Simulation summary

crystal & space group & method & result & expt. \\
\hline
AgMgInSe$_3$ & Cm, no. 8 & r2SCAN+rVV10 and r2SCAN & C11 81.2 GPa; C12 37.0 GPa; C13 42.0 GPa; C22 75.0 GPa; C23 43.5 GPa; C33 68.1 GPa & - \\
CdS & P63mc & r2SCAN+rVV10 and r2SCAN & C11 86.1 GPa; C12 56.1 GPa; C13 47.3 GPa; C33 95.4 GPa; C44 13.8 GPa & - \\
LBO (lithium triborate) & - & DFT-r2SCAN & C44 74.0 GPa; C55 87.6 GPa; C66 42.3 GPa & - \\
AlMnSm$_{3}$S$_{7}$ & P6$_{3}$, hexagonal & r2SCAN and HSE06 & C11 114 GPa; C12 35.9 GPa; C13 48.1 GPa; C33 85.2 GPa; C44 41.4 GPa & - \\
ordered AgGe$_{0.5}$Si$_{0.5}$S$_2$ & Pmn2$_1$, no. 31 & DFT-r2SCAN & C11 113 GPa; C12 29.7 GPa; C13 36.6 GPa; C22 61.4 GPa; C23 26.5 GPa; C33 86.9 GPa & - \\
ZrGeTe4 & Cmc21 & r2SCAN+rVV10 and r2SCAN & C11 89.7 GPa; C12 14.3 GPa; C13 14.0 GPa; C22 31.1 GPa; C23 15.0 GPa; C33 73.5 GPa & - \\
ordered Mg$_{0.5}$Cd$_{0.5}$S & P3m1, no. 156 & DFT-r2SCAN & C11 86.1 GPa; C12 50.3 GPa; C13 43.3 GPa; C33 93.6 GPa; C44 16.5 GPa; C14 -0.1 GPa & - \\
4H-silicon carbide & P6$_3$mc, no. 186 & DFT-r2SCAN & C11 527 GPa; C12 110 GPa; C13 51.3 GPa; C33 576 GPa; C44 172 GPa & C11 = 507 GPa (4H, 298 K, Brillouin scattering), C12 = 95 GPa (hexagonal (4H, 6H), single crystal, one value given for both 4H and 6H), C13 = 56 GPa (hexagonal (4H, 6H), single crystal, one value given for both 4H and 6H), C33 = 565 GPa (hexagonal (4H, 6H), single crystal, one value given for both 4H and 6H), C44 = 163 GPa (4H, 300 K) \\
molybdenum(VI) oxide & R3c, no. 161 & DFT-r2SCAN & C11 69.1 GPa; C12 -11.6 GPa; C13 21.6 GPa; C33 153 GPa; C44 14.9 GPa; C14 11.5 GPa & - \\
BaAl$_2$Sb$_2$O$_7$ & R32, no. 155 & DFT-r2SCAN & C11 124 GPa; C12 56.5 GPa; C13 31.7 GPa; C33 83.2 GPa; C44 14.9 GPa; C14 2.1 GPa & - \\
RbAg$_3$Cd(CN)$_6$ & P312, no. 149 & DFT-r2SCAN & C11 21.1 GPa; C12 16.7 GPa; C13 38.6 GPa; C33 111 GPa; C44 11.8 GPa; C15 -3.3 GPa & - \\
Mg2ZnO3 & Cc & DFT-r2SCAN & C44 40.3 GPa; C55 41.2 GPa; C66 59.6 GPa; C15 26.6 GPa; C25 -27.4 GPa; C35 -0.7 GPa & - \\